Calculated properties

gaseous methanol (MeOH), C atom (bonded to 3 H and O), isolated molecule | r²SCAN on r²SCAN+rVV10 geometries | ground-state partial charge on C from Bader analysis: 0.50 e | net Bader charge of the core-ionized carbon atom, core-hole charge included: -0.57 e
amorphous multicomponent oxide with In, Ga and Zn cations in a mole ratio of 1:3:2, In atom (neighbours O at 2.04, 2.13, 2.15 and 2.52 Å; nearest metal Ga at 2.92 Å; 2.04 Å from the defect) with the most spin in its sphere at an O vacancy (charge +1; the missing O was bonded to 2 In, 1 Ga and 1 Zn; nearest metals In at 2.0 Å, In at 2.0 Å, Ga at 2.2 Å, Zn at 2.5 Å and Zn at 3.6 Å) | DFT (r2SCAN) (remark: not checked against measurements; a learned potential made the glass; this method's Ga and In couplings were 30 to 70% too small in two measured radicals; the isotropic part lacks core polarization; this form is never the stable one in HSE06) | Fermi contact term for ¹¹⁵In: 3877 MHz | smallest-magnitude eigenvalue of the In-115 hyperfine matrix: 3802 MHz | intermediate-magnitude principal value of the ¹¹⁵In hyperfine tensor: 3807 MHz | ¹¹⁵In HFCC (largest-magnitude principal component): 4022 MHz
gas-phase reaction CH3Br → CH3 + Br | a collision-limit estimate on r²SCAN-D4//PBE0-D3(BJ) with Lindemann falloff (remark: not checked against measurements) | upper-limit log10 k (k in s⁻¹) at 300 °C with 100 Pa of N$_{2}$ as bath gas: -12.8
amorphous InGaZnO$_{4}$ with a low mass density of 5.53 g cm⁻³, Ga atom (bonded to 4 O; 3.67 Å from the defect) at an O vacancy holding one H (charge +1; as H on metal; the missing O was bonded to 3 In and 1 Zn; nearest metals In at 1.8 Å, In at 2.5 Å, In at 2.8 Å, In at 2.9 Å and Zn at 3.0 Å) | DFT (r2SCAN) (remark: not checked against measurements; a learned potential made the glass; without the cell's charged background, about 0.2 eV higher per unit of positive charge; with the core hole its sign may differ) | initial-state Ga 1s core-level shift (CLS) from the mean Ga binding energy in the defect-free film: 0.13 eV | Ga 1s binding energy shift in the initial-state approximation, relative to the same atom without the defect: -0.12 eV